{"formula": "gallium nitride", "case": "B-B pair (B(Ga)–B(Ga)), charge +1, spin 1/2, about C1 symmetry, nucleus: Ga with 4 N at 1.91 to 2.01 Å, 2.01 Å from the atom with the most spin", "xc": "DD-PBE0 on HSE06 geometries", "remark": "the isotropic part lacks core polarization", "Fermi contact term for ⁶⁹Ga [MHz]": -85.4, "axial hyperfine coupling constant b of ⁶⁹Ga (with A∥ = a + 2b) [MHz]": -2.77}
{"formula": "beta-Ga2O3", "sg": "C2/m", "case": "As on O's site, charge 0, spin 1/2, on the O site with 3 Ga at a mean 1.91 Å, about Cs symmetry, nucleus: Ga with 4 O at 1.84 to 1.87 Å, 3.02 Å from the atom with the most spin, mean of 2 alike", "xc": "PBEsol on HSE06 geometries", "remark": "this charge is never the stable one; the isotropic part lacks core polarization", "Fermi contact term for ⁶⁹Ga [MHz]": -17.1, "axial hyperfine coupling constant b of ⁶⁹Ga (with A∥ = a + 2b) [MHz]": 1.88}